First-principles data

1. VAl₂S₄ in Pnma: r2SCAN+rVV10 bulk modulus K 82 GPa
2. ordered NiGe₀.₅Si₀.₅ in P2₁/m: RPBE (remark: −0.02 eV on another face) RPBE-calculated hydrogen adsorption energy ΔE_H* -0.44 eV
3. In₁₄PtGe₆S₂₈ in P1̄: r2SCANh total magnetic moment per atom 0.00 μB per atom
4. TaGeAs in P4/nmm, interstitial hydrogen atom: DFT-LDA single-atom hydrogen binding energy in the host -1.12 eV, volume change on inserting one H atom 3.8 Å³, difference in total cell magnetic moment (with minus without one interstitial H atom) 0.00 Bohr magnetons
5. Hf₂Sb in I4/mmm: DFT (r2SCAN) G 32 GPa, Young's modulus of elasticity 88 GPa
6. Ni₂SiP in Pbca: DFT (r2SCAN) total magnetic moment per atom 0.00 μB per atom
7. CS₁₄ in R3̄m, boron dopant on a carbon site: r2SCAN+rVV10, against HSE06's band edges energy separation between the deepest defect level and the nearest band edge 1.10 eV, dopant acceptor ionization energy EA − EV 1.10 eV
8. HgHf2Zr2N3 in P63/mmc, (10-10) surface: DFT (r2SCAN) work function 3.32 eV
9. Sc₂MgO₄ in Fd3̄m: DFT (r2SCAN) G 81 GPa, Young's modulus of elasticity 207 GPa
10. MgZnN₂H₄F₂ in P2₁: hybrid DFT (HSE06) theoretical minimum direct energy gap 4.84 eV, ρ_calc 2.18 g/cm^3, decomposition energy (negative if stable) 100 meV per atom
11. In₂MgGe₃O₁₀ in Amm2: DFT (r2SCAN) average volume per atom 12.9 Å³ per atom
12. AuY₂CsO₄ in P3̄m1: DFT (r2SCAN) total magnetic moment per atom 0.00 μB per atom
13. CrSi₆₃ in P4̄3m: DFT (r2SCAN) total magnetic moment per atom 0.00 μB per atom
14. GeSi₄H₂ in P3̄m1, start: r²SCAN: GW (G0W0@r2SCAN) theoretical band gap 1.65 eV
15. GeWO₄ in P2₁/c: DFT (PBEsol) ρ_calc 6.63 g/cm^3, decomposition energy (negative if stable) 83 meV per atom
16. Sr₁₆PdSn₇O₃₂ in Pm: r2SCANh theoretical Eg^SOC 3.13 eV, ρ_calc 5.70 g/cm^3, decomposition energy (negative if stable) 57 meV per atom